Computed values

According to r2SCAN+rVV10 on rescaled r2SCAN geometries, the V_Al–S complex in Al3Sc (Pm-3m, #221) (8 Al and 4 Sc around the sulfur atom) (remark: not checked against measurements) has a vacancy trapping energy of interstitial sulfur neglecting zero-point energy (positive when trapping is favorable) of 3.04 eV and an energy released when the vacancy captures an interstitial S atom (positive if exothermic, with r²SCAN zero-point correction) of 3.05 eV.
At the HSE06 on r2SCAN geometries level, substitutional Ga on the Si site at the Lomer dislocation core in Si (Fd-3m, #227) (Burgers vector 1/2⟨110⟩, line along ⟨110⟩, glide plane (001), core structure: 5/7 ring, one defect per 15.4 Å of line) (remark: not checked against measurements; the crystal between the cell's cores is strongly sheared) shows a ground-state charge of the core-segregated defect with E_F at the middle of the band gap of -1 e and a thermodynamically stable defect charge state in bulk, midgap Fermi level of -1 e.
At the r²SCAN level, Fe on Ga's site at the Ga core of the 90° Shockley partial in GaAs (F-43m) (Burgers vector 1/6⟨112⟩, line along ⟨110⟩, glide plane (111), core structure: glide set, with the double-period reconstruction, one defect per 16.0 Å of line) shows a shortest bond length of Fe at the dislocation core in the -1 charge state of 2.45 Å, a Löwdin charge on Fe at the dislocation core in charge state -1 of 0.96 e, a Hirshfeld magnetic moment of Fe at the dislocation core in charge state -1 of 3.36 Bohr magnetons, a distance from the dislocation core center to the most stable site, q = -1 of 2.7 Å and a ΔV/V (Voronoi) of its most favorable site in the clean core (q = -1) of 6.9 %.
According to scalar-relativistic ωB97M-V, a single gas-phase pair of neutral Ir atoms (most stable electronic state found, E = 0 for the dissociated atoms) (remark: not checked against measurements) has an interaction energy at a separation of 0.45 Å of 7771.1 eV, an interaction energy at a separation of 0.5 Å of 5428.0 eV, an interaction energy at a separation of 0.6 Å of 2765.5 eV, an interaction energy at a separation of 0.7 Å of 1522.3 eV, an interaction energy at a separation of 0.8 Å of 872.9 eV and an interaction energy at a separation of 0.9 Å of 513.7 eV.
At the HSE level, an O vacancy with added 2 H near the interface of amorphous Al2O3 on amorphous InGaZn4O7 (0.1 Å into the amorphous Al2O3 from interface 1) (remark: one site in one model; shallow levels aren't counted; the passivant doesn't stay bonded at the defect) shows a stable charge state at the a-InGaZn4O7 VBM of 4 e and a q at E_F = E_CBM of amorphous InGaZn4O7 of 2 e.
At the PW6B95-D3(BJ)//ωB97X-D3(BJ) level, the pre-reactive complex in the gas-phase reaction of MoOF4 with HOSiH2OSiH2OH to give MoO(OSiH2OSiH2OH)F3 and HF (singlet; second reactant: a molecular model of a pair of neighbouring silanols; surface modeled: silica) (remark: not checked against measurements) shows an enthalpy change from the free reactants at 298 K of -76.6 kJ mol⁻¹.
At the r²SCAN level, an additional F atom in a-Mo2C (average over simulation cells) (remark: not checked against measurements; a most stable site has a host atom moved to another place, and a lower one may have been missed; a site's energy may be too low, if the glass itself settled; a learned potential made the glass) shows a zero-point correction to the solution energy at the most stable site (from F2 gas) of 0.03 eV.
According to r2SCAN+rVV10, Si in place of Hf at the 180° domain wall on (100) in polar orthorhombic (Pca21) HfO2 (with the tetragonal pattern kept and the polar layers in register, charge 0, defect at (0.5, 0, 0.5) of the non-polar parent's cell, one defect per 51 Å² of wall) has a shortest bond distance around Si at the energetically preferred domain-wall site of 1.67 Å, a Si Bader charge at the energetically favored wall site of 3.30 e, a smallest Si bond length, lower-energy domain of 1.70 Å and a q_Bader(Si) in the preferred domain of 3.28 e.
At the optB88-vdW//rev-vdW-DF2 level, conversion of the ring species cyclo[CCCH2CH2CHCHCHCH2]* to cyclo[CCCH2CH2CCHCHCH2]* with release of H* onto Rh(211) (remark: the same calculation in rev-vdW-DF2 missed its lab check) shows a transition-state energy relative to the adsorbed reactant of 0.99 eV.
At the harmonic transition-state theory on r2SCAN+rVV10//rev-vdW-DF2 level, the reaction Al(dmap)I2* → Al(dmap)I* + I* on Al/Ni-terminated NiAl(110) (dmap: 1-dimethylamino-2-propoxide) (remark: the same calculation in rev-vdW-DF2 missed its lab check on barriers; the barrier may be far too high, as the path may not begin at the reactant's lowest pose; the path may not begin at the reactant's pose; no saddle was found on the path) shows a log10 k_b (s⁻¹ per site, unit coverages) at 300 °C of -0.7 and a log10 of the reactive sticking coefficient at 300 °C of 0.0.
At the rev-vdW-DF2 level, SiMe3(OEt) adsorbed on bare β-Mo2N(001) (intact molecule, surface coverage 0.69 nm^-2) (remark: the same calculation in r2SCAN+rVV10 missed its lab check; the surface is metastable, as it has a lower form) shows an adsorbate binding energy E_b (more negative = stronger binding) of -1.13 eV.
At the ωB97X-D3(BJ) level, the transition state of the gas-phase silylation InCl3 + SiH2Cl2 → In(SiHCl2)Cl2 + HCl (singlet path) shows a length of the forming H–Cl bond of 1.59 Å and a forming-bond H-Cl Mayer BO of 0.45.
According to rev-vdW-DF2, cyclo[C(CH2CH3)(SiCl3)CHCHCHCH] adsorbed on Ni/Si-terminated NiSi(010) (axes b < a < c) (remark: this method missed its lab check) has an adsorption energy ΔE_ads (exothermic negative) of -2.14 eV and an E_f (vs. CH4(g), SiH4(g), HCl(g), H2(g)) of 2.51 eV.
According to r2SCAN+rVV10, vacancy-compensated Mg-doped ZrO2 (monoclinic, P21/c) with 3.12% Mg on cation sites and 1.56% vacancies on O sites (no applied stress, one SQS realization with cell contents Zr31MgO63) has a mean Born effective charge on Mg atoms of 2.27 e, a mean Born effective charge on Zr atoms of 5.26 e and a mean Born effective charge on O atoms of -2.62 e.
At the PBE0-D3(BJ)/SMD//B3LYP-D4 with no outer waters level, aqueous complex formation ([Ni(H2O)6]^2+ + C3H5NO2S^2- = [Ni(C3H5NO2S)(H2O)3] + 3 H2O) (ligand, in any protonation state: L-cysteinate) (remark: the same calculation in ωB97M-V/SMD missed its lab check; the method's mean absolute error on like measurements is 8.8 log units) shows a decadic logarithm of the complexation constant at 25 °C of 30.0.
According to r²SCAN, a random bcc W0.75Ta0.25 alloy has a mean Bader charge on tungsten atoms of -0.21 e and a mean Bader charge on tantalum atoms of 0.64 e.
According to scalar-relativistic LDA, the Zn + Tl system (two neutral atoms in free space) (most stable electronic state found, E = 0 for the dissociated atoms) (remark: not checked against measurements; lacks spin-orbit coupling, which matters here) has an interaction energy at a separation of 1.8 Å of 5.237 eV, an interaction energy at a separation of 2 Å of 1.671 eV, an interaction energy at a separation of 2.2 Å of 0.159 eV, an interaction energy at a separation of 2.4 Å of -0.442 eV and an interaction energy at a separation of 2.6 Å of -0.632 eV.
According to r2SCAN+rVV10, Hf0.5Zr0.5O2 in the tetragonal P42/nmc structure with Be replacing 6.25% of the cations, charge-balanced by vacancies on 3.12% of the O sites (no applied stress, one SQS realization with cell contents Hf15Zr15Be2O62) (remark: this method missed its lab check) has a relative energy (polar Pca2_1 phase = 0) of -11.6 meV per formula unit.
According to HSE, w-Al0.67Sc0.33N with 4.17% As on the anion sublattice (no applied stress, one SQS realization with cell contents Al32Sc16N46As2) (remark: this method missed its lab check) has a calculated energy gap (counting any defect levels) of 3.2 eV.
According to harmonic transition-state theory on RPBE//rev-vdW-DF2, the elementary step CH2* + O* → CH* + OH* on Co(0001) has a log10 of the forward rate constant in site⁻¹ s⁻¹ at 200 °C and unit coverages of 2.2, a log10 of the forward rate constant in site⁻¹ s⁻¹ at 300 °C and unit coverages of 4.1, a log10 of the forward rate constant in site⁻¹ s⁻¹ at 400 °C and unit coverages of 5.4 and a log10 k_b (s⁻¹ per site, unit coverages) at 300 °C of 3.7.
At the r2SCAN+rVV10 level, the antipolar Pbca phase of Hf0.5Zr0.5O2 with La substituted on 6.25% of the cation sites and 1.56% of the O sites vacant for charge compensation (in-plane lattice fixed to the polar phase's (111) plane at -3% biaxial strain, most stable orientation of this phase, one Hf15Zr15La2O63 special quasirandom structure) shows an O effective coordination number of 3.3 and a mean bond length at O sites of 2.122 Å.
According to r²SCAN, Ru substituting for Al at the (211) twin boundary in θ-CuAl2 (one solute atom per 0.74 nm²) (remark: not checked against measurements) has a segregation energy at the most stable site, relative to a substitutional site in bulk CuAl2 (negative = favorable segregation) of -1.12 eV.
According to HSE, a Ru interstitial (Ru_i) in monoclinic HfO2 (P21/c, #14) (charge +3, spin 1/2, about Ci symmetry, nucleus: Ru with 6 O at 1.98 to 2.18 Å and 2 Hf at 2.58 Å, part of the defect and with the most spin) (remark: transition-metal guests' couplings missed their lab check; the orbital term is left out, and may be large) has a ¹⁰¹Ru isotropic hyperfine constant of 83.0 MHz and a b(¹⁰¹Ru) [A∥ = a + 2b] of 35.5 MHz.
At the harmonic transition-state theory on optB88-vdW//rev-vdW-DF2 level, SiH4* dissociation to SiH3* and H* on N(CH3)2-precovered (3.7 nm⁻²), Si-terminated C54-TiSi2(111) (1.36 nm² of surface per periodic cell) (remark: the same calculation in rev-vdW-DF2 missed its lab check on clean surfaces' barriers; the barrier may be far too high, as the top wasn't joined to the reactant; no saddle, as the path falls straight to the products) shows a log10 k_b (s⁻¹ per site, unit coverages) at 300 °C of 5.8 and a log10 of the reactive sticking coefficient at 300 °C, neglecting site blocking by the layer of -6.1.